Simulation summary

With r2SCAN+rVV10, we obtain for I4/mcm Hf2Ge(101) on Fddd TiSi2(010) a work of separation of 3.33 J/m², a shortest distance across of 2.48 Å and a contact potential of -0.771 eV. Calculations on the Cu(100) (Fm3̄m)/PtAl(100) (P2₁3) interface with r2SCAN+rVV10 yield a work of separation of 3.11 J/m², a shortest distance across of 2.43 Å and a contact potential of 0.154 eV. Calculations on the Au(111) (Fm3̄m)/ZnCN₂(110) (I4̄2d) interface with r2SCAN+rVV10 (remark: this method failed a lab check: work of separation) yield a work of separation of 0.693 J/m². Calculations on the Mo₂GaC(101̄0) (P6₃/mmc)/ZrCoBi(110) (F4̄3m) interface with r2SCAN+rVV10 (remark: this method failed a lab check: work of separation) yield a work of separation of 1.91 J/m².